[DFT-HSE06] ferroelectric orthorhombic HfO2, nearest-neighbor Va_O–Y_Hf pair, in its lowest form at each charge (remark: its two charges lie on unlike sites or axes; not checked against measurements): (0/1−) thermodynamic transition level above the valence band edge = 4.43 eV, pressure derivative of the (0/-1) level position above the valence-band maximum = 4 meV/GPa, d[E_C − ε(0/-1)]/dP = 5 meV/GPa
[DD-r2SCAN] α-Al2O3 (R-3c), La on Al's site, net spin 1 μB at charge +1 and 0 μB at charge 0: (1+/0) thermodynamic transition level above the valence band edge = 1.74 eV, (1+/0) thermodynamic transition level below the conduction band edge = 8.40 eV